DFT results

RPBE + transition-state theory with r2SCAN vibrations run on Ni5Al3 [Cmmm], interstitial Al, with the a axis shorter than b (remark: the same calculation in r2SCAN missed its lab check on diffusion in compounds; its lowest form is Al on Ni's site plus Ni interstitial; a lower path may exist) finished: log10 of the defect's own diffusion coefficient in cm²/s at 300 °C (along a) = -8.7
RPBE + transition-state theory with r2SCAN vibrations run on the Al adatom on Al-terminated D022 Al3Hf(101), ideal cut, lowest-energy termination (remark: the same calculation in r2SCAN missed its lab check on pure metals' adatoms) finished: log10 of the defect's own diffusion coefficient in cm²/s at 300 °C (across [010]) = -3.5, log10 of the surface mass-transport diffusivity δD in cm³/s at 100 °C (across [010], stoichiometric crystal) = -23.6, log10 of the surface mass-transport diffusivity δD in cm³/s at 300 °C (across [010], stoichiometric crystal) = -18.5, log10 of the surface mass-transport diffusivity δD in cm³/s at 400 °C (across [010], stoichiometric crystal) = -17.0
RPBE + transition-state theory with r2SCAN vibrations run on the Al adatom on Ca-terminated C15 Al2Ca(100), ideal cut, lowest-energy termination (remark: the same calculation in r2SCAN missed its lab check on pure metals' adatoms; this ideal face wouldn't be stable in equilibrium) finished: log10 of the defect's own diffusion coefficient in cm²/s at 300 °C (along the faster of two perpendicular surface axes) = -7.3, log10 of the surface mass-transport diffusivity δD in cm³/s at 100 °C (along the faster of two perpendicular surface axes, stoichiometric crystal) = -22.7, log10 of the surface mass-transport diffusivity δD in cm³/s at 300 °C (along the faster of two perpendicular surface axes, stoichiometric crystal) = -18.2, log10 of the surface mass-transport diffusivity δD in cm³/s at 400 °C (along the faster of two perpendicular surface axes, stoichiometric crystal) = -16.9
PBEsol + transition-state theory with r2SCAN vibrations run on Al2Pt [Fm-3m, no. 225], Pt–vacancy pair on the Al sublattice (remark: the same calculation in r2SCAN missed its lab check on diffusion in compounds; its lowest form is 2 × Al vacancy plus Pt interstitial; a lower path may exist) finished: log10 of the defect's own diffusion coefficient in cm²/s at 300 °C = -15.2
r2SCAN + transition-state theory with r2SCAN vibrations run on Ni adatom on Al-terminated D513 Ni2Al3(10-10), ideal cut, lowest-energy termination (remark: this method missed its lab check on pure metals' adatoms; a lower form of the defect may exist; uses lower magnetic states in which it wasn't relaxed) finished: log10 of the defect's own diffusion coefficient in cm²/s at 300 °C (across [010]) = -13.4, log10 of the surface mass-transport diffusivity δD in cm³/s at 100 °C (across [010], stoichiometric crystal) = -41.9, log10 of the surface mass-transport diffusivity δD in cm³/s at 300 °C (across [010], stoichiometric crystal) = -30.6, log10 of the surface mass-transport diffusivity δD in cm³/s at 400 °C (across [010], stoichiometric crystal) = -27.4
PBEsol + transition-state theory with r2SCAN vibrations run on ZrAl3 [I4/mmm, no. 139], Zr–vacancy pair on the Al sublattice, D023 structure (remark: the same calculation in r2SCAN missed its lab check on diffusion in compounds) finished: log10 of the defect's own diffusion coefficient in cm²/s at 300 °C (in the basal plane) = -13.4
RPBE + transition-state theory with r2SCAN vibrations run on Si vacancy on the Si-terminated (011) surface of MnP-type RhSi, ideal cut, lowest-energy termination (remark: the same calculation in r2SCAN missed its lab check on pure metals' adatoms) finished: log10 of the defect's own diffusion coefficient in cm²/s at 300 °C (across [100]) = -15.1, log10 of the surface mass-transport diffusivity δD in cm³/s at 100 °C (across [100], stoichiometric crystal) = -44.8, log10 of the surface mass-transport diffusivity δD in cm³/s at 300 °C (across [100], stoichiometric crystal) = -32.3, log10 of the surface mass-transport diffusivity δD in cm³/s at 400 °C (across [100], stoichiometric crystal) = -28.9
PBEsol + transition-state theory with r2SCAN vibrations run on ReAl6 [Cmcm, no. 63], Al monovacancy (remark: the same calculation in r2SCAN missed its lab check on diffusion in compounds) finished: log10 of the defect's own diffusion coefficient in cm²/s at 300 °C (along b) = -6.7